Calculated properties

## Ca₆Hg₅Tl (space group Immm)
r2SCAN+rVV10 results
modulus of elasticity in shear: 24 GPa
elastic modulus (E): 61 GPa

## Gd2HgS4 (space group Fd-3m)
r²SCAN results
modulus of elasticity in shear: 22 GPa
elastic modulus (E): 58 GPa